When Cu2MgGeTe4 (I-42m, tetragonal) ((001) plane strained biaxially by +4.5%) is calculated with DFT (r2SCAN), the min. optical phonon freq. at Γ (imag. as negative) is 50.85 cm-1. We ran DFT (PBEsol) on Zn4CdSe4Te (R3m, rhombohedral) ((11-20) plane strained biaxially by +1.6%) and found that its min. optical phonon freq. at Γ (imag. as negative) is 25.96 cm-1. We ran DFT (PBEsol) on Mg6Ni3RhCo2 (Immm, orthorhombic) ((001) plane strained biaxially by +1%) and found that its min. optical phonon freq. at Γ (imag. as negative) is 68.30 cm-1. When Zn3Mg3GeO8 (C2/m, monoclinic) is calculated with DFT (PBEsol), the min. optical phonon freq. at Γ (imag. as negative) is 89.78 cm-1, the relative permittivity εr (electronic contribution, averaged over directions) is 3.942 and the static refractive index n(0) averaged over directions is 1.986. When IrCrTa2 (P4/mmm, tetragonal) ((001) plane strained biaxially by -2.4%) is calculated with DFT (r2SCAN), the min. optical phonon freq. at Γ (imag. as negative) is 111.1 cm-1. When IrKSe2 (R3m, rhombohedral) is calculated with DFT (PBEsol), the min. optical phonon freq. at Γ (imag. as negative) is 97.08 cm-1. We ran DFT (PBEsol) on In5N2As2Sb (R3m) and found that its min. optical phonon freq. at Γ (imag. as negative) is 22.88 cm-1. We ran DFT (PBEsol) on Y2Lu3Mg (P4/mmm, tetragonal) (with the lattice vectors of MgLa3Y2) and found that its min. optical phonon freq. at Γ (imag. as negative) is 41.81 cm-1.